An Al-on-Mo substitution in MoSiC2 (space group P-4m2, tetragonal) (on 1 of 8 sublattice sites) was studied in LDA (remark: doubtful: it includes the strain energy of another functional's geometry), where its substitution energy E_sub equals -1.9 eV.
Nb substituting for Ta in Hf3TaSe7Te (space group P3m1) (1 in 4) was studied in r2SCAN (remark: doubtful: it includes the strain energy of another functional's geometry), where its substitution energy E_sub equals -0.2 eV.